Calculations on orthorhombic V2CrRh5 (#38) (ordered, space group Amm2, 50% unlike pairs) with PET-OMat-S (machine-learned potential) yield an energy measured from that of the Amm2 ordering with an unlike-pair fraction of 100% of 31.63 meV per atom.